DFT results

[r2SCAN+rVV10] Cr3Si-type Mo3Al: near-Fermi-level density of states (DOS, window half-width ≈ 0.4 eV) = 0.421 states/eV per atom
[HSE12] CoPt4Ni4 [I4/mmm] (remark: doubtful: the cells may be in different spin or electronic states, so their differences needn't come from the stated change): near-Fermi-level density of states (DOS, window half-width ≈ 0.4 eV) = 0.366 states/eV per atom, spin polarization around the Fermi energy = -21.79 %
[DFT-LDA] YGa6 [P4/nbm], V_Ga^× defect (3-fold site), supercell of 28 atoms: near-Fermi-level density of states (DOS, window half-width ≈ 0.4 eV) = 0.280 states/eV per atom
[r2SCAN meta-GGA] VFeRh14 [P4/mmm]: near-Fermi-level density of states (DOS, window half-width ≈ 0.4 eV) = 1.107 states/eV per atom, spin polarization around the Fermi energy = 1.71 %, maximum atom-resolved spin moment = 3.403 Bohr magnetons